[binary-encounter-Bethe (BEB) theory on Hartree-Fock orbitals with an ωB97M-V threshold] gaseous SiF2(SH), name: difluoro(sulfanyl)silicon (remark: not checked against measurements): rate coefficient for ionization by electron impact (Maxwell–Boltzmann distribution, k_BT_e = 2 eV) = 2e-16 m³/s, rate coefficient for ionization by electron impact (Maxwell–Boltzmann distribution, k_BT_e = 3 eV) = 1.5e-15 m³/s, rate coefficient for ionization by electron impact (Maxwell–Boltzmann distribution, k_BT_e = 5 eV) = 9.6e-15 m³/s, rate coefficient for ionization by electron impact (Maxwell–Boltzmann distribution, k_BT_e = 10 eV) = 5e-14 m³/s
[binary-encounter-Bethe (BEB) theory on Hartree-Fock orbitals with an ωB97M-V threshold] gaseous Ni(CO)2(thf), name: dicarbonyl(tetrahydrofuran)nickel (remark: not checked against measurements; its ionization threshold is unsure; Hartree-Fock's electronic state may differ from DFT's): rate coefficient for ionization by electron impact (Maxwell–Boltzmann distribution, k_BT_e = 2 eV) = 4.7e-16 m³/s, rate coefficient for ionization by electron impact (Maxwell–Boltzmann distribution, k_BT_e = 3 eV) = 2.9e-15 m³/s, rate coefficient for ionization by electron impact (Maxwell–Boltzmann distribution, k_BT_e = 5 eV) = 1.8e-14 m³/s, rate coefficient for ionization by electron impact (Maxwell–Boltzmann distribution, k_BT_e = 10 eV) = 1.1e-13 m³/s
[binary-encounter-Bethe (BEB) theory on Hartree-Fock orbitals with an ωB97M-V threshold] gaseous BF2(OH2), name: aquadifluoroboron (remark: not checked against measurements): rate coefficient for ionization by electron impact (Maxwell–Boltzmann distribution, k_BT_e = 2 eV) = 2e-16 m³/s, rate coefficient for ionization by electron impact (Maxwell–Boltzmann distribution, k_BT_e = 3 eV) = 1.1e-15 m³/s, rate coefficient for ionization by electron impact (Maxwell–Boltzmann distribution, k_BT_e = 5 eV) = 5.6e-15 m³/s, rate coefficient for ionization by electron impact (Maxwell–Boltzmann distribution, k_BT_e = 10 eV) = 3e-14 m³/s
[binary-encounter-Bethe (BEB) theory on Hartree-Fock orbitals with an ωB97M-V threshold] gaseous Mo(allyl)(CO)2, name: (allyl)dicarbonylmolybdenum (remark: not checked against measurements; Hartree-Fock's electronic state may differ from DFT's; a ground state's spin is unsure): rate coefficient for ionization by electron impact (Maxwell–Boltzmann distribution, k_BT_e = 2 eV) = 9.8e-16 m³/s, rate coefficient for ionization by electron impact (Maxwell–Boltzmann distribution, k_BT_e = 3 eV) = 5.7e-15 m³/s, rate coefficient for ionization by electron impact (Maxwell–Boltzmann distribution, k_BT_e = 5 eV) = 2.9e-14 m³/s, rate coefficient for ionization by electron impact (Maxwell–Boltzmann distribution, k_BT_e = 10 eV) = 1.3e-13 m³/s
[binary-encounter-Bethe (BEB) theory on Hartree-Fock orbitals with an ωB97M-V threshold] gaseous Ca(OH), name: hydroxocalcium (remark: not checked against measurements): rate coefficient for ionization by electron impact (Maxwell–Boltzmann distribution, k_BT_e = 2 eV) = 3.9e-15 m³/s, rate coefficient for ionization by electron impact (Maxwell–Boltzmann distribution, k_BT_e = 3 eV) = 1.3e-14 m³/s, rate coefficient for ionization by electron impact (Maxwell–Boltzmann distribution, k_BT_e = 5 eV) = 3.6e-14 m³/s, rate coefficient for ionization by electron impact (Maxwell–Boltzmann distribution, k_BT_e = 10 eV) = 9.2e-14 m³/s
[binary-encounter-Bethe (BEB) theory on Hartree-Fock orbitals with an ωB97M-V threshold] gaseous SnMe3(OH), name: hydroxotrimethyltin (remark: not checked against measurements): rate coefficient for ionization by electron impact (Maxwell–Boltzmann distribution, k_BT_e = 2 eV) = 2.8e-16 m³/s, rate coefficient for ionization by electron impact (Maxwell–Boltzmann distribution, k_BT_e = 3 eV) = 2.5e-15 m³/s, rate coefficient for ionization by electron impact (Maxwell–Boltzmann distribution, k_BT_e = 5 eV) = 1.7e-14 m³/s, rate coefficient for ionization by electron impact (Maxwell–Boltzmann distribution, k_BT_e = 10 eV) = 9.5e-14 m³/s
[binary-encounter-Bethe (BEB) theory on Hartree-Fock orbitals with an ωB97M-V threshold] gaseous AsH2(CF3), name: (trifluoromethyl)arsine (remark: not checked against measurements): rate coefficient for ionization by electron impact (Maxwell–Boltzmann distribution, k_BT_e = 2 eV) = 1e-16 m³/s, rate coefficient for ionization by electron impact (Maxwell–Boltzmann distribution, k_BT_e = 3 eV) = 9.8e-16 m³/s, rate coefficient for ionization by electron impact (Maxwell–Boltzmann distribution, k_BT_e = 5 eV) = 7.3e-15 m³/s, rate coefficient for ionization by electron impact (Maxwell–Boltzmann distribution, k_BT_e = 10 eV) = 4.4e-14 m³/s
[binary-encounter-Bethe (BEB) theory on Hartree-Fock orbitals with an ωB97M-V threshold] gaseous WCl5(OH), name: pentachloro(hydroxo)tungsten (remark: not checked against measurements; Hartree-Fock's electronic state may differ from DFT's): rate coefficient for ionization by electron impact (Maxwell–Boltzmann distribution, k_BT_e = 2 eV) = 2.4e-16 m³/s, rate coefficient for ionization by electron impact (Maxwell–Boltzmann distribution, k_BT_e = 3 eV) = 2.7e-15 m³/s, rate coefficient for ionization by electron impact (Maxwell–Boltzmann distribution, k_BT_e = 5 eV) = 2.1e-14 m³/s, rate coefficient for ionization by electron impact (Maxwell–Boltzmann distribution, k_BT_e = 10 eV) = 1.3e-13 m³/s
[binary-encounter-Bethe (BEB) theory on Hartree-Fock orbitals with an ωB97M-V threshold] gaseous GeH2(iPr), name: dihydrido(isopropyl)germanium (remark: not checked against measurements): rate coefficient for ionization by electron impact (Maxwell–Boltzmann distribution, k_BT_e = 2 eV) = 5.3e-16 m³/s, rate coefficient for ionization by electron impact (Maxwell–Boltzmann distribution, k_BT_e = 3 eV) = 3.4e-15 m³/s, rate coefficient for ionization by electron impact (Maxwell–Boltzmann distribution, k_BT_e = 5 eV) = 1.9e-14 m³/s, rate coefficient for ionization by electron impact (Maxwell–Boltzmann distribution, k_BT_e = 10 eV) = 9.3e-14 m³/s
[binary-encounter-Bethe (BEB) theory on Hartree-Fock orbitals with an ωB97M-V threshold] gaseous AlH2(OSiH3), name: dihydrido(siloxo)aluminium (remark: not checked against measurements): rate coefficient for ionization by electron impact (Maxwell–Boltzmann distribution, k_BT_e = 2 eV) = 1.7e-16 m³/s, rate coefficient for ionization by electron impact (Maxwell–Boltzmann distribution, k_BT_e = 3 eV) = 1.6e-15 m³/s, rate coefficient for ionization by electron impact (Maxwell–Boltzmann distribution, k_BT_e = 5 eV) = 1.2e-14 m³/s, rate coefficient for ionization by electron impact (Maxwell–Boltzmann distribution, k_BT_e = 10 eV) = 6.3e-14 m³/s
[binary-encounter-Bethe (BEB) theory on Hartree-Fock orbitals with an ωB97M-V threshold] gaseous Nb(vinyl)Cl4, name: tetrachloro(vinyl)niobium (remark: not checked against measurements; Hartree-Fock's electronic state may differ from DFT's): rate coefficient for ionization by electron impact (Maxwell–Boltzmann distribution, k_BT_e = 2 eV) = 3e-16 m³/s, rate coefficient for ionization by electron impact (Maxwell–Boltzmann distribution, k_BT_e = 3 eV) = 3.1e-15 m³/s, rate coefficient for ionization by electron impact (Maxwell–Boltzmann distribution, k_BT_e = 5 eV) = 2.3e-14 m³/s, rate coefficient for ionization by electron impact (Maxwell–Boltzmann distribution, k_BT_e = 10 eV) = 1.3e-13 m³/s
[binary-encounter-Bethe (BEB) theory on Hartree-Fock orbitals with an ωB97M-V threshold] gaseous TiF2(NH2), name: amidodifluorotitanium (remark: not checked against measurements; Hartree-Fock's electronic state may differ from DFT's): rate coefficient for ionization by electron impact (Maxwell–Boltzmann distribution, k_BT_e = 2 eV) = 1.8e-16 m³/s, rate coefficient for ionization by electron impact (Maxwell–Boltzmann distribution, k_BT_e = 3 eV) = 1.2e-15 m³/s, rate coefficient for ionization by electron impact (Maxwell–Boltzmann distribution, k_BT_e = 5 eV) = 7.5e-15 m³/s, rate coefficient for ionization by electron impact (Maxwell–Boltzmann distribution, k_BT_e = 10 eV) = 4.2e-14 m³/s
[binary-encounter-Bethe (BEB) theory on Hartree-Fock orbitals with an ωB97M-V threshold] gaseous Sb(NMe2), name: (dimethylamido)antimony (remark: not checked against measurements; a ground state's spin is unsure): rate coefficient for ionization by electron impact (Maxwell–Boltzmann distribution, k_BT_e = 2 eV) = 1e-15 m³/s, rate coefficient for ionization by electron impact (Maxwell–Boltzmann distribution, k_BT_e = 3 eV) = 5.4e-15 m³/s, rate coefficient for ionization by electron impact (Maxwell–Boltzmann distribution, k_BT_e = 5 eV) = 2.5e-14 m³/s, rate coefficient for ionization by electron impact (Maxwell–Boltzmann distribution, k_BT_e = 10 eV) = 1e-13 m³/s
[binary-encounter-Bethe (BEB) theory on Hartree-Fock orbitals with an ωB97M-V threshold] gaseous ScS, name: scandium monosulfide (remark: not checked against measurements; Hartree-Fock's electronic state may differ from DFT's): rate coefficient for ionization by electron impact (Maxwell–Boltzmann distribution, k_BT_e = 2 eV) = 1.7e-15 m³/s, rate coefficient for ionization by electron impact (Maxwell–Boltzmann distribution, k_BT_e = 3 eV) = 8.2e-15 m³/s, rate coefficient for ionization by electron impact (Maxwell–Boltzmann distribution, k_BT_e = 5 eV) = 3.3e-14 m³/s, rate coefficient for ionization by electron impact (Maxwell–Boltzmann distribution, k_BT_e = 10 eV) = 1.1e-13 m³/s
[binary-encounter-Bethe (BEB) theory on Hartree-Fock orbitals with an ωB97M-V threshold] gaseous WO2(OH)2, name: dihydroxodioxotungsten (remark: not checked against measurements; Hartree-Fock's electronic state may differ from DFT's): rate coefficient for ionization by electron impact (Maxwell–Boltzmann distribution, k_BT_e = 2 eV) = 6.4e-17 m³/s, rate coefficient for ionization by electron impact (Maxwell–Boltzmann distribution, k_BT_e = 3 eV) = 7.7e-16 m³/s, rate coefficient for ionization by electron impact (Maxwell–Boltzmann distribution, k_BT_e = 5 eV) = 7e-15 m³/s, rate coefficient for ionization by electron impact (Maxwell–Boltzmann distribution, k_BT_e = 10 eV) = 4.8e-14 m³/s
[binary-encounter-Bethe (BEB) theory on Hartree-Fock orbitals with an ωB97M-V threshold] gaseous SiMe3(nBu), name: butyltrimethylsilane (remark: not checked against measurements): rate coefficient for ionization by electron impact (Maxwell–Boltzmann distribution, k_BT_e = 2 eV) = 3.5e-16 m³/s, rate coefficient for ionization by electron impact (Maxwell–Boltzmann distribution, k_BT_e = 3 eV) = 3.4e-15 m³/s, rate coefficient for ionization by electron impact (Maxwell–Boltzmann distribution, k_BT_e = 5 eV) = 2.6e-14 m³/s, rate coefficient for ionization by electron impact (Maxwell–Boltzmann distribution, k_BT_e = 10 eV) = 1.5e-13 m³/s
[binary-encounter-Bethe (BEB) theory on Hartree-Fock orbitals with an ωB97M-V threshold] gaseous CdMe2, name: dimethylcadmium (remark: not checked against measurements; its ionization threshold is unsure): rate coefficient for ionization by electron impact (Maxwell–Boltzmann distribution, k_BT_e = 2 eV) = 3.2e-16 m³/s, rate coefficient for ionization by electron impact (Maxwell–Boltzmann distribution, k_BT_e = 3 eV) = 2.4e-15 m³/s, rate coefficient for ionization by electron impact (Maxwell–Boltzmann distribution, k_BT_e = 5 eV) = 1.5e-14 m³/s, rate coefficient for ionization by electron impact (Maxwell–Boltzmann distribution, k_BT_e = 10 eV) = 7.4e-14 m³/s
[binary-encounter-Bethe (BEB) theory on Hartree-Fock orbitals with an ωB97M-V threshold] gaseous Mo(iPrCp)2H2, name: dihydridobis(isopropylcyclopentadienyl)molybdenum (remark: not checked against measurements; Hartree-Fock's electronic state may differ from DFT's): rate coefficient for ionization by electron impact (Maxwell–Boltzmann distribution, k_BT_e = 2 eV) = 2.4e-15 m³/s, rate coefficient for ionization by electron impact (Maxwell–Boltzmann distribution, k_BT_e = 3 eV) = 1.3e-14 m³/s, rate coefficient for ionization by electron impact (Maxwell–Boltzmann distribution, k_BT_e = 5 eV) = 6.9e-14 m³/s, rate coefficient for ionization by electron impact (Maxwell–Boltzmann distribution, k_BT_e = 10 eV) = 3.2e-13 m³/s
[binary-encounter-Bethe (BEB) theory on Hartree-Fock orbitals with an ωB97M-V threshold] gaseous GeMe(OH)2, name: dihydroxo(methyl)germanium (remark: not checked against measurements): rate coefficient for ionization by electron impact (Maxwell–Boltzmann distribution, k_BT_e = 2 eV) = 2.8e-16 m³/s, rate coefficient for ionization by electron impact (Maxwell–Boltzmann distribution, k_BT_e = 3 eV) = 1.8e-15 m³/s, rate coefficient for ionization by electron impact (Maxwell–Boltzmann distribution, k_BT_e = 5 eV) = 1.1e-14 m³/s, rate coefficient for ionization by electron impact (Maxwell–Boltzmann distribution, k_BT_e = 10 eV) = 6e-14 m³/s
[binary-encounter-Bethe (BEB) theory on Hartree-Fock orbitals with an ωB97M-V threshold] gaseous Ga(CH2Ph)Cl2, name: (benzyl)dichlorogallium (remark: not checked against measurements): rate coefficient for ionization by electron impact (Maxwell–Boltzmann distribution, k_BT_e = 2 eV) = 6.2e-16 m³/s, rate coefficient for ionization by electron impact (Maxwell–Boltzmann distribution, k_BT_e = 3 eV) = 4.7e-15 m³/s, rate coefficient for ionization by electron impact (Maxwell–Boltzmann distribution, k_BT_e = 5 eV) = 3e-14 m³/s, rate coefficient for ionization by electron impact (Maxwell–Boltzmann distribution, k_BT_e = 10 eV) = 1.6e-13 m³/s
[binary-encounter-Bethe (BEB) theory on Hartree-Fock orbitals with an ωB97M-V threshold] gaseous V(O)Me, name: methyloxovanadium (remark: not checked against measurements; Hartree-Fock's electronic state may differ from DFT's): rate coefficient for ionization by electron impact (Maxwell–Boltzmann distribution, k_BT_e = 2 eV) = 3e-16 m³/s, rate coefficient for ionization by electron impact (Maxwell–Boltzmann distribution, k_BT_e = 3 eV) = 2.1e-15 m³/s, rate coefficient for ionization by electron impact (Maxwell–Boltzmann distribution, k_BT_e = 5 eV) = 1.2e-14 m³/s, rate coefficient for ionization by electron impact (Maxwell–Boltzmann distribution, k_BT_e = 10 eV) = 6e-14 m³/s
[binary-encounter-Bethe (BEB) theory on Hartree-Fock orbitals with an ωB97M-V threshold] gaseous GaCpMe2, name: (cyclopentadienyl)dimethylgallium (remark: not checked against measurements): rate coefficient for ionization by electron impact (Maxwell–Boltzmann distribution, k_BT_e = 2 eV) = 9e-16 m³/s, rate coefficient for ionization by electron impact (Maxwell–Boltzmann distribution, k_BT_e = 3 eV) = 5.6e-15 m³/s, rate coefficient for ionization by electron impact (Maxwell–Boltzmann distribution, k_BT_e = 5 eV) = 3.1e-14 m³/s, rate coefficient for ionization by electron impact (Maxwell–Boltzmann distribution, k_BT_e = 10 eV) = 1.5e-13 m³/s
[binary-encounter-Bethe (BEB) theory on Hartree-Fock orbitals with an ωB97M-V threshold] gaseous Si(OMe)3(OPh), name: trimethoxy(phenoxy)silane (remark: not checked against measurements): rate coefficient for ionization by electron impact (Maxwell–Boltzmann distribution, k_BT_e = 2 eV) = 6.8e-16 m³/s, rate coefficient for ionization by electron impact (Maxwell–Boltzmann distribution, k_BT_e = 3 eV) = 4.9e-15 m³/s, rate coefficient for ionization by electron impact (Maxwell–Boltzmann distribution, k_BT_e = 5 eV) = 3.1e-14 m³/s, rate coefficient for ionization by electron impact (Maxwell–Boltzmann distribution, k_BT_e = 10 eV) = 1.7e-13 m³/s
[binary-encounter-Bethe (BEB) theory on Hartree-Fock orbitals with an ωB97M-V threshold] gaseous ZrCpF2, name: (cyclopentadienyl)difluorozirconium (remark: not checked against measurements; Hartree-Fock's electronic state may differ from DFT's): rate coefficient for ionization by electron impact (Maxwell–Boltzmann distribution, k_BT_e = 2 eV) = 7.8e-16 m³/s, rate coefficient for ionization by electron impact (Maxwell–Boltzmann distribution, k_BT_e = 3 eV) = 4.3e-15 m³/s, rate coefficient for ionization by electron impact (Maxwell–Boltzmann distribution, k_BT_e = 5 eV) = 2.2e-14 m³/s, rate coefficient for ionization by electron impact (Maxwell–Boltzmann distribution, k_BT_e = 10 eV) = 1.1e-13 m³/s